Tl2TeBr2Cl4 [No. 87] by r2SCAN+rVV10 => nearest-neighbour Te–Cl distance 2.54 angstrom, nearest-neighbour Te–Br distance 2.72 angstrom, nearest-neighbour Tl–Cl distance 3.33 angstrom
Mg7Ga2Al2 [P-1] by r2SCAN meta-GGA => Ga–Ga nearest-neighbor distance 2.56 angstrom, Al–Al nearest-neighbor distance 2.66 angstrom, nearest-neighbour Mg–Ga distance 2.76 angstrom
CrZn12 [No. 139] by r2SCAN meta-GGA => Zn–Zn nearest-neighbor distance 2.52 angstrom, nearest-neighbour Cr–Zn distance 3.01 angstrom
LaYNi2 [No. 26] by r2SCAN meta-GGA => Ni–Ni nearest-neighbor distance 2.62 angstrom, nearest-neighbour Y–Ni distance 2.82 angstrom, nearest-neighbour La–Ni distance 2.88 angstrom
rock-salt CsH [Fm-3m] by r2SCAN+rVV10 => nearest-neighbour Cs–H distance 3.14 angstrom
Ca3Fe3N5 [No. 2] by r2SCAN meta-GGA => nearest-neighbour Fe–N distance 1.86 angstrom, nearest-neighbour Ca–N distance 2.33 angstrom
Cs2LaNpSe4 [No. 164] by r2SCAN+rVV10 => nearest-neighbour Np–Se distance 2.98 angstrom, nearest-neighbour La–Se distance 3.02 angstrom, nearest-neighbour Cs–Se distance 3.60 angstrom
Pa2O3Br4 [No. 12] by r2SCAN+rVV10 => nearest-neighbour Pa–O distance 2.07 angstrom, nearest-neighbour Pa–Br distance 2.91 angstrom
Y6Rh5Ga [No. 71] by r2SCAN meta-GGA => nearest-neighbour Y–Rh distance 2.95 angstrom, nearest-neighbour Y–Ga distance 3.01 angstrom
Ti4MoC5 [No. 166] by r2SCAN meta-GGA => nearest-neighbour Ti–C distance 2.15 angstrom, nearest-neighbour Mo–C distance 2.17 angstrom
Eu3Rh2B2N3 [I4/mmm] by r2SCAN meta-GGA => nearest-neighbour B–N distance 1.42 angstrom, nearest-neighbour Rh–B distance 2.21 angstrom, nearest-neighbour Eu–N distance 2.46 angstrom
CsNaZn2Br6 [C2/c] by r2SCAN+rVV10 => nearest-neighbour Zn–Br distance 2.32 angstrom, nearest-neighbour Na–Br distance 2.82 angstrom, nearest-neighbour Cs–Br distance 3.69 angstrom
Hf4CuZn [No. 123] by r2SCAN meta-GGA => nearest-neighbour Hf–Cu distance 2.84 angstrom, nearest-neighbour Hf–Zn distance 2.89 angstrom
SrFe2Sn2 [No. 59] by r2SCAN meta-GGA => nearest-neighbour Fe–Sn distance 2.65 angstrom, nearest-neighbour Sr–Fe distance 3.40 angstrom
MoIr2Zn [No. 123] by r2SCAN meta-GGA => nearest-neighbour Ir–Zn distance 2.66 angstrom, nearest-neighbour Mo–Ir distance 2.70 angstrom
SrRuGa6 [No. 123] by r2SCAN meta-GGA => Ga–Ga nearest-neighbor distance 2.47 angstrom, nearest-neighbour Ru–Ga distance 2.54 angstrom, nearest-neighbour Sr–Ga distance 3.28 angstrom
Ni4CuAl3 [P4/mmm] by r2SCAN meta-GGA => nearest-neighbour Ni–Al distance 2.43 angstrom, nearest-neighbour Ni–Cu distance 2.45 angstrom
Ti6FeGe2 [No. 189] by r2SCAN meta-GGA => nearest-neighbour Ti–Fe distance 2.39 angstrom, nearest-neighbour Ti–Ge distance 2.70 angstrom
C6H4N2O2S [No. 14] by r2SCAN+rVV10 => nearest-neighbour H–N distance 1.03 angstrom, nearest-neighbour C–H distance 1.08 angstrom, nearest-neighbour C–N distance 1.30 angstrom, nearest-neighbour C–O distance 1.36 angstrom, nearest-neighbour C–S distance 1.65 angstrom
C6H6Cl2CuN4 [No. 4] by r2SCAN+rVV10 => nearest-neighbour N–H distance 1.02 angstrom, nearest-neighbour C–H distance 1.08 angstrom, nearest-neighbour C–N distance 1.33 angstrom, nearest-neighbour Cu–N distance 2.00 angstrom, nearest-neighbour Cu–Cl distance 2.26 angstrom, nearest-neighbour H–Cl distance 2.27 angstrom
Sr2PtGe3 [No. 25] by r2SCAN meta-GGA => nearest-neighbour Pt–Ge distance 2.42 angstrom, Ge–Ge nearest-neighbor distance 2.50 angstrom, nearest-neighbour Sr–Ge distance 3.34 angstrom, nearest-neighbour Sr–Pt distance 3.36 angstrom
Na4DySc3Te8 [No. 166] by r2SCAN+rVV10 => nearest-neighbour Sc–Te distance 2.95 angstrom, nearest-neighbour Dy–Te distance 3.04 angstrom, nearest-neighbour Na–Te distance 3.13 angstrom
La8Pd4O21 [No. 185] by r2SCAN meta-GGA => nearest-neighbour Pd–O distance 1.98 angstrom, nearest-neighbour La–O distance 2.37 angstrom
Ca2La2RhPt2 [C2/m] by r2SCAN meta-GGA => nearest-neighbour La–Rh distance 2.82 angstrom, nearest-neighbour Ca–Rh distance 2.95 angstrom, nearest-neighbour Ca–Pt distance 2.96 angstrom